Calculated properties

According to r²SCAN+rVV10, ScNbO₄(110) covered by FeAl₃Si₂(100) (remark: this method failed a lab check: work of separation) has a work of separation of 1.28 J m-2.
At the r2SCAN level, TaGe₂ on a Cd₂SeTe(110) substrate shows an interfacial energy σ of 1.40 J m-2.